First-principles data

Crystal  System  Method  Result
Cl/Si(001)-(2×1) with rebonded SB-type steps  reaction PH3(g) + Cl* → PH2* + HCl(g) (exchange with a surface group; the two bonds swap partners) at a surface Si atom that is rebonded to a step, cell cross-section 4.73 nm² parallel to the surface  r2SCAN+rVV10  r(P-Si), bond formed, in the product geometry 2.27 Å
clean Si(001)-(2×1) with a subsurface P atom under the reaction site  reaction PH3(g) → PH2* + H* (dissociative adsorption) at the two atoms of one dimer (bare Si and bare Si), cell cross-section 2.36 nm² parallel to the surface  r2SCAN+rVV10  r(P-Si), bond formed, in the product geometry 2.27 Å; r(H-Si), bond formed, in the product geometry 1.49 Å